formula & case & functional & remark & thermochemical threshold energy at 0 K [eV] \\
\hline
the gas-phase ion-pair formation e⁻ + MoCl5(SMe) → MoCl4(SMe)⁺ (rearranged) + Cl⁻ + e⁻ & - & B2GP-PLYP-D3(BJ)//ωB97X-D3(BJ) & not checked against measurements & 6.44 \\
gas-phase dissociative electron attachment e⁻ + GeH2(SMe2) → GeH(SMe2)⁻ (as loosely held pieces) + H & - & CCSD(T)//ωB97X-D3(BJ) & not checked against measurements & 2.45 \\
I⁻ production by DEA to gas-phase FeI(CO) with Fe(CO) as the neutral fragment & - & ωB97M-V//ωB97X-D3(BJ) & not checked against measurements; a ground state's spin is unsure & 0.81 \\
dissociative ionization of gas-phase AlClBr by electron impact to give AlBr⁺ + Cl + 2e⁻ & - & B2GP-PLYP-D3(BJ)//ωB97X-D3(BJ) & not checked against measurements & 11.96 \\
the gas-phase dissociative electron attachment e⁻ + BMe2F → BMe2 + F⁻ & - & ωB97M-V//ωB97X-D3(BJ) & not checked against measurements & 4.02 \\
gas-phase ion-pair formation e⁻ + ReO(NMe2) → Re(NMe2)⁺ + O⁻ + e⁻ & - & CCSD(T)//ωB97X-D3(BJ) & not checked against measurements; some of this molecule's thresholds have a large triples correction; a ground state's spin is unsure & 12.34 \\
the gas-phase dissociative electron attachment e⁻ + NMe3 → NMe2 + CH3⁻ & parent molecule: trimethylamine & CCSD(T)//ωB97X-D3(BJ) & not checked against measurements & 3.25 \\
gas-phase dissociative electron attachment e⁻ + B(CH2tBu)Cl2 → BCl2 + CH2tBu⁻ & - & r2SCAN-D4//ωB97X-D3(BJ) & not checked against measurements & 4.05 \\
fragmentation of gaseous CF2CFCF2 into C2F3 and CF2⁻ upon electron capture & parent molecule: pentafluoroallyl radical & r2SCAN-D4//ωB97X-D3(BJ) & not checked against measurements & 3.10 \\
the gas-phase dissociative electron attachment e⁻ + BuPO3H2 → CH2CH2P(O)(OH)2⁻ (rearranged) + C2H5 & parent molecule: butylphosphonic acid & r2SCAN-D4//ωB97X-D3(BJ) & not checked against measurements & 0.08 \\
dissociative ionization of gas-phase ReS3 by electron impact to give ReS2⁺ + S + 2e⁻ & - & ωB97M-V//ωB97X-D3(BJ) & not checked against measurements; a ground state's spin is unsure & 13.25 \\
gas-phase dissociative ionization e⁻ + MeCpH → C5H5⁺ (SMILES [C]1=CC=CC1) + CH3 + 2 e⁻ & parent molecule: 1-methylcyclopentadiene & B2GP-PLYP-D3(BJ)//ωB97X-D3(BJ) & this method's mean absolute error is over its lab check's limit; a ground state's spin is unsure & 12.83 \\
fragmentation of gaseous Mg(SiH3)2 into Mg(SiH3) and SiH3⁻ upon electron capture & - & PBE0-D3(BJ)//ωB97X-D3(BJ) & not checked against measurements & 1.09 \\
dissociative ionization of gas-phase Si(SiH3)F2 by electron impact to give Si(SiH3)F⁺ + F + 2e⁻ & - & B2GP-PLYP-D3(BJ)//ωB97X-D3(BJ) & not checked against measurements & 13.54 \\
gas-phase dissociative electron attachment e⁻ + C3H8 → nPr⁻ + H & parent molecule: propane & B2GP-PLYP-D3(BJ)//ωB97X-D3(BJ) & not checked against measurements & 4.34 \\
Cl⁻ production by DEA to gas-phase MoH2Cl2 with MoH2Cl as the neutral fragment & - & r2SCAN-D4//ωB97X-D3(BJ) & not checked against measurements & 0.53 \\
the gas-phase dissociative electron attachment e⁻ + HNMe2 → NMe2 + H⁻ & parent molecule: dimethylamine & PBE0-D3(BJ)//ωB97X-D3(BJ) & not checked against measurements & 3.19 \\
the gas-phase dissociative electron attachment e⁻ + PbMe → Pb + CH3⁻ & - & CCSD(T)//ωB97X-D3(BJ) & not checked against measurements; an atom's spin-orbit lowering may be too small & 1.53 \\
gas-phase ion-pair formation e⁻ + MoCp2(OH)2 → MoCp(OH)2⁺ + Cp⁻ + e⁻ & - & ωB97M-V//ωB97X-D3(BJ) & not checked against measurements; a ground state's spin is unsure & 6.77 \\
gas-phase dissociative ionization e⁻ + TaF5(NHMe2) → TaF4(NHMe2)⁺ + F + 2 e⁻ & - & PBE0-D3(BJ)//ωB97X-D3(BJ) & not checked against measurements & 12.34 \\
gas-phase dissociative electron attachment e⁻ + Ti(OiPr)2 → Ti(OiPr)⁻ + OiPr & - & r2SCAN-D4//ωB97X-D3(BJ) & not checked against measurements & 4.33 \\
gas-phase dissociative ionization e⁻ + Ga(tBu)3 → Ga(tBu)2 + tBu⁺ + 2 e⁻ & - & B2GP-PLYP-D3(BJ)//ωB97X-D3(BJ) & not checked against measurements & 9.28 \\
gas-phase dissociative ionization e⁻ + IrMeF3 → IrF3⁺ + CH3 + 2 e⁻ & - & r2SCAN-D4//ωB97X-D3(BJ) & not checked against measurements; includes a large, rough spin-orbit shift; a ground state's spin is unsure & 12.94 \\
gas-phase dissociative ionization e⁻ + SnEt2Cl → SnEt2⁺ + Cl + 2 e⁻ & - & B2GP-PLYP-D3(BJ)//ωB97X-D3(BJ) & not checked against measurements & 10.38 \\